DFT results

* AgAl in P-3m1, no. 164: DFT-PBEsol elastic constant C33 175.3 GPa, elastic constant C44 21.39 GPa, Poisson's ratio (Hill average) 0.378, longitudinal speed of sound in a polycrystal 4.468 km/s, transverse speed of sound in a polycrystal 1.980 km/s, elastic Debye temperature 262.3 K